Compound & Symmetry & Case & Theory & Remark & Result \\
\hline
β-phase Si$_{3}$N$_{4}$(0001) with mixed surface termination, 6.0 NH$_{2}$ plus 6.0 NH per nm² & - & etch step (*N)2(*NH)Si(NH2) + HI(g) → (*N)2(*NH)SiI + NH3(g) (HI replacing NH2), 1.50 nm² slab cell & ωB97M-V//r2SCAN+rVV10 & r2SCAN+rVV10 missed its lab check on barriers; a higher saddle may lie on the way; the saddle covers only a later part of the step; the saddle may be that of another motion & reaction barrier with respect to the path's starting point 1.90 eV; transition-state energy relative to the separated reactants 0.74 eV \\
bare m-HfO$_{2}$(001) surface & - & ordered monolayer of the thiol C11H24OS (R-SH → RS* + H*, R = 11-hydroxyundecyl, H* on a surface anion) & optB88-vdW on rev-vdW-DF2 geometries & not checked against measurements; a small difference, which magnifies errors; at one density or more, includes a rearrangement of the surface & reaction energy ΔE$_{r}$ per molecule inserted into the monolayer (from 2.53 to 3.79 molecules/nm², negative if downhill) -3.1 eV \\
pristine (001) facet of C54-type TiSi$_{2}$ & - & reacted TiCl4 (split into Cl3Ti (on Si and Ti) and Cl (on Ti)), adsorbate coverage of 0.64 per nm² & r2SCAN on r2SCAN+rVV10 geometries & the thin slab distorts; the surface is metastable, as it has a lower form; other products may be lower & Φ (with adsorbate) 4.30 eV \\
orthorhombic HfPtSi & Pnma & r2SCAN cell and atomic positions, with c > a > b & r2SCAN + spin-orbit coupling & its Fermi surface is small, so slight doping could change this greatly & ρλ along the a axis at constant λ 218 ×10⁻¹⁶ Ω m²; product of bulk resistivity and electron mean free path for current along b, with constant mean free path 132 ×10⁻¹⁶ Ω m²; ρ₀λ product along c (constant mean free path approximation) 274 ×10⁻¹⁶ Ω m²; ρλ product (constant mean free path, from the direction-averaged conductivity) 190 ×10⁻¹⁶ Ω m² \\
reaction Mo(C6H6)* → Mo* + C6H6* on Si-terminated hexagonal MoSi2(10-11) & - & - & rev-vdW-DF2 & this method missed its lab check; the saddle has no imaginary mode on a rigid slab; a much lower path may exist; DFT didn't follow the whole path & energy barrier for the surface reaction from the adsorbed initial state 2.90 eV \\
amorphous Al$_{2}$O$_{3}$ film surface with an areal OH density of 7.2/nm² & - & reaction O-H* + MoCl5 → O-MoCl4* + HCl at a full inhibitor layer of methanethiol (bound by MeSH + OH* → CH3S* + H2O; 4.5 per nm²), less one molecule per cell,, in-plane cell area 1.11 nm² & r2SCAN+rVV10 & not checked against measurements; an unconfirmed saddle; one patch of a glass that a learned potential made; the slab has a lower form & transition-state energy relative to the separated reactants 0.38 eV; activation barrier from the adsorbed state 2.06 eV; change in transition-state energy on inhibition, inhibited minus uninhibited, most favourable site on each surface 1.69 eV \\
tetragonal P42/nmc phase of HfO$_{2}$ with 6.25% Ce on cation sites, the dopants filling neighbouring cation planes one after another, planes normal to the polar phase's c axis & - & Hf$_{30}$Ce$_{2}$O$_{64}$ cell at its equilibrium lattice parameters & r2SCAN+rVV10 & not checked against measurements & Hill bulk modulus, B$_{H}$ 204 GPa; arithmetic mean of the Voigt and Reuss shear moduli 70 GPa \\
cubic GaP & F-43m & under uniaxial tension along [110], all other stress components relaxed & DFT (r2SCAN) & - & minimum phonon frequency over q-points commensurate with a small supercell at a tensile strain of 22.5% (excluding acoustic modes at Γ, imaginary given as negative) 1.93 THz \\
AsO⁺ formation from gas-phase As(O)H (e⁻ + As(O)H → AsO⁺ + H + 2e⁻) & - & - & CCSD(T)//ωB97X-D3(BJ) & not checked against measurements & thermodynamic threshold (T = 0 K) 10.77 eV \\
gas-phase reaction Si(tBu)F3 → SiF3 + tBu & - & - & r2SCAN-D4//PBE0-D3(BJ) & - & BDE at 298 K 344.7 kJ mol⁻¹ \\
otherwise H-passivated Si(001)-2×1 surface & - & reaction H2O(g) → OH* + H* (dissociative adsorption) at the two atoms of one dimer (bare Ge and bare Ge), in-plane supercell area 2.36 nm² & transition-state theory on rev-vdW-DF2//r2SCAN+rVV10 & r2SCAN+rVV10 missed its lab check on barriers & log10 of the reaction rate per free site in s⁻¹ from the gas at 1 Torr and 400 °C 1.2; log10 of the reaction rate per free site in s⁻¹ from the gas at 1 Torr and 600 °C 1.5; log10 of the reaction rate per free site in s⁻¹ from the gas at 1 Torr and 800 °C 1.7; log10 of the reaction rate per free site in s⁻¹ from the gas at 1 Torr and 1000 °C 1.9; common logarithm of the rate constant in s⁻¹ for the adsorbed reactant to cross the barrier at 400 °C 7.7; common logarithm of the rate constant in s⁻¹ for the adsorbed reactant to cross the barrier at 600 °C 8.6 \\
an extra Li atom in organosilicate glass (SiCOH) with two methyl groups to three Si & - & charge +1, mean over cells & DFT (r2SCAN) & the glass is a bond-switching model & Bader charge of Li at the start of migration 0.91 e; net spin moment at the start of migration 0 Bohr magnetons; nearest-neighbor distance of Li in the initial state of migration 1.96 Å; glass strain energy at the initial minimum of the migration path 0.64 eV \\
MgAl$_{2}$O$_{4}$ (amorphous) & - & reaction Al-O + H2O → Al-OH + H-O of one molecule with one Al-O bond, attack on Al with 5 O ligands, at one bond of length 1.84 Å selected for a low TS, leaving O attached to 2 Al and 1 Mg at 94° and 141° relative to the bond & r2SCAN+rVV10 & barely checked against measurements; a learned potential made the glass; other bonds change too; probably about 0.2 eV too low, to judge by coupled cluster on molecules; the search is unsure in glasses with a metal; includes the molecule's move from another atom, where it may react more easily; leaves out any barrier to the bond's final parting & activation energy relative to the molecule's lowest-energy state next to the bond 0.52 eV \\
a-InGaZnO (In:Ga:Zn = 1:3:6) & - & Ga atom (bonded to 4 O at 1.84 to 1.91 Å) (the lower in coupling of 2 such), sample 3, generated by quenching, no defect introduced & LAK on r2SCAN geometries & such values missed their lab check; a learned potential made the glass & ⁷¹Ga NMR quadrupolar coupling parameter C_Q -4.9 MHz \\
Ba-doped antipolar orthorhombic Pbca HfO$_{2}$ with 3.12% Ba on the cation sites and 1.56% charge-compensating O vacancies on the O sites & - & coherent with the (001) plane of the polar phase at -2% biaxial strain, in its own most stable orientation, one SQS supercell (Hf$_{31}$BaO$_{63}$) & r2SCAN+rVV10 & - & volume per cation site 33.26 Å^3; σ$_{in}$-plane, mean (+ tensile, − compressive) 0.0 GPa \\
reaction step from IrF$_{6}$* and Si(CH$_{3}$)$_{3}$* to IrF$_{5}$* and SiF(CH$_{3}$)$_{3}$* on the Ir(111) facet & - & - & RPBE//rev-vdW-DF2 & this method puts whole depositions too far uphill & ΔE$_{rxn}$ (species adsorbed separately) -1.34 eV \\